Simulation summary

interstitial C at the tetragonal WSi$_2$(110)/Ti-terminated TiN(111) interface (1 solute per 0.71 nm², 4:9 surface unit cell match, twist angle 0.2°, TiN strain 1.2% and 0.4%) was studied in RPBE (remark: not checked against measurements; an idealized interface, with no sites tried inside the TiN), where its segregation energy from an interstitial site in bulk WSi2 (negative if bound) (most stable site) equals -3.39 eV.